[rVV10] YCuMnTe₃ (Cmcm): volume = 28.4 Å³/atom
[PET-OMat-S (machine-learned potential)] Zr₂Co₂Sn (Cmmm): volume = 17.6 Å³/atom
[r2SCAN meta-GGA] LaYAlGa (I4̄m2): volume = 25.1 Å³/atom
[HSE06 hybrid DFT] ZnCd₂Hg₂Se₂Te₃ (Cm): volume = 31.5 Å³/atom
[r2SCAN meta-GGA] AuZnGe (F4̄3m): volume = 18.7 Å³/atom
[WC] TiMnSb (P4/nmm): volume = 16.9 Å³/atom
[MACE-MPA-0 (machine-learned potential)] IrCo₄Ni₂ (R3m): volume = 11.7 Å³/atom
[HSE06 hybrid DFT] InGaP₂ (R3̄m): volume = 23.2 Å³/atom
[vdW-DF3-opt1] Al₃GaP₃Sb (Amm2): volume = 22.4 Å³/atom
[DFT (PBEsol)] Ag₃AuHg₄S₄ (P1̄) (remark: doubtful: it relaxed to a cell whose proportions differ from the given one's by over 8%): volume = 22.9 Å³/atom
[r2SCAN meta-GGA] Ti2Ru4PtAl3 (R3m): volume = 13.9 Å³/atom
[r²SCAN+D3(BJ)] CdAt2 (R-3m): volume = 39.1 Å³/atom
[PET-OMat-S (machine-learned potential)] Zr₆CuGe₂ (P6̄2m): volume = 20.0 Å³/atom
[MACE-MPA-0 (machine-learned potential)] PdFeCu3Ni2 (P1): volume = 12.3 Å³/atom
[r²SCAN+SOC] AuAl (Pnma): volume = 17.1 Å³/atom
[DFT (PBEsol)] scheelite-type EuMoO₄: volume = 13.4 Å³/atom